With LDA on r²SCAN geometries, we obtain for slip by 1/2[1-10] on (111) in ZnSe (zinc selenide) (F-43m) (in the shuffle set, with 2×10²⁰ free electrons per cm³) (remark: not checked against measurements) a unstable stacking fault energy (also relaxed sideways) of 729 mJ/m².
Calculations on cyclo[C(CCH2)CHCHCHCH]* → cyclo[C(CCH2)CCHCHCH]* + H* on Ru/Si-terminated CsCl-type RuSi(110) with RPBE//rev-vdW-DF2 (remark: the barrier may be too low, as DFT didn't follow the whole path) yield an activation barrier from the adsorbed reactant of 0.79 eV and an energy of the transition state relative to the gas-phase reactant of 0.17 eV.
Calculations on a Zn atom (bonded to 5 O; 3.45 Å from the defect) at interstitial H (charge +1; as a hydroxyl; nearest metals In at 2.4 Å, In at 2.7 Å, Zn at 2.8 Å, Ga at 2.8 Å and In at 2.9 Å) in amorphous-phase InGaZnO4 with HSE06 on r²SCAN geometries (remark: such values missed their lab check; a learned potential made the glass; the sign means little, as η is near 1) yield a quadrupole coupling C_Q of ⁶⁷Zn of -11.6 MHz.
With DFT (r2SCAN), we obtain for an O atom (bonded to 3 Ga; 3.45 Å from the defect) (the higher in shift of 2 such) at an O vacancy holding one H (charge -1; as H on metal; the missing O was bonded to 4 Ga; nearest metals Ga at 1.2 Å, Ga at 1.5 Å, Ga at 3.2 Å, Ga at 3.4 Å and Ga at 3.4 Å) in amorphous-phase Ga2O3 (remark: not checked against measurements; a learned potential made the glass; metals trap two of the electrons, and in HSE06 such forms are almost never as stable as charge +1; without the cell's charged background, about 0.2 eV higher per unit of positive charge; with the core hole its sign may differ) an initial-state O 1s binding-energy shift (relative to its element's mean in the defect-free film) of -0.12 eV and an initial-state O 1s binding-energy shift (relative to the same atom without the defect) of -0.39 eV.
Calculations on layered hexagonal phase of Ga0.75Sc0.25N with a lanthanum cation fraction of 16.7%, constrained to stay flat (stress-free, one quasi-random Ga28Sc12La8N48 cell) with r²SCAN+rVV10 yield a volume per cation site of 26.41 Å³ and a c/a ratio of 1.353.
Calculations on an isolated neutral Co–Ir atom pair (lowest electronic state found, relative to the separate atoms) with scalar-relativistic MP2 (remark: not checked against measurements; lacks spin-orbit coupling, which matters here; less sure, as one determinant describes the pair poorly) yield an interaction energy (1.8 Å apart) of -1.407 eV.
With transition-state theory on r²SCAN+rVV10, we obtain for the reaction Si-O + H2 → Si-H + H-O of one molecule with one Si-O bond in H-free amorphous silicon oxycarbide with 9 at.% C (Si42C10O64 model) (at one 1.67 Å bond picked for a low transition state, with the attacked Si bonded to 4 O, and the leaving O to 2 Si at an angle of 158° to the bond) (remark: not checked against measurements; the glass is a bond-switching model; no tunnelling or back reaction) a log10 of the prefactor in s⁻¹ (including the zero-point term, 900 °C) of 9.0.
With PBE0-D3(BJ)//ωB97X-D3(BJ), we obtain for the electron-induced cleavage of a free TaF2(NH2) molecule into neutral TaF2, the NH2⁺ fragment ion and 2 outgoing electrons (remark: not checked against measurements; a ground state's spin is unsure) a thermochemical threshold energy at 0 K of 15.41 eV.
With RPBE, we obtain for interstitial Cl in Al3Y (P63/mmc) (remark: not checked against measurements) a formation energy relative to that of Cl's most stable site (extreme Al-rich limit, where a native defect costs no energy) of 0.77 eV, a formation energy relative to that of Cl's most stable site (extreme Y-rich limit, where a native defect costs no energy) of 1.59 eV and a formation energy relative to that of Cl's most stable site (chemical potentials midway between their two extremes) of 1.07 eV.
With CCSD(T)//ωB97X-D3(BJ), we obtain for the dissociative attachment process e + CoCl2(NH3) → Cl⁻ + CoCl(NH3) in the gas phase (remark: not checked against measurements) a thermochemical threshold energy at 0 K of 0.14 eV.
Calculations on β-Ga2O3 (C2/m) containing Hf_Ga defects at 6.3×10²⁰ cm⁻³ (1.67% of all Ga sites) (periodic array of neutral dopants, site beside 6 O, at the undoped r2SCAN lattice, no spin-orbit coupling) with TASK on r²SCAN geometries (remark: not checked against measurements) yield a calculated band gap of the undoped host of 4.060 eV.
Calculations on W (Im-3m) (under a constant hydrostatic tension of 2 GPa, in tension along [100], other stresses relaxed, stress and strain counted from the hydrostatic state) with DFT (r2SCAN) yield a shortest W-W distance (among the unstrained crystal's neighbours, at the highest stress) of 2.82 Å and a longest W-W distance (among the unstrained crystal's neighbours, at the highest stress) of 3.65 Å.